{"formula": "NaClF2", "sg": "R-3m", "xc": "r2SCAN+rVV10", "volume [Å^3/atom]": 16.4}
{"formula": "Ca4PbO5", "sg": "P21/m", "xc": "r2SCAN+rVV10", "volume [Å^3/atom]": 14.6}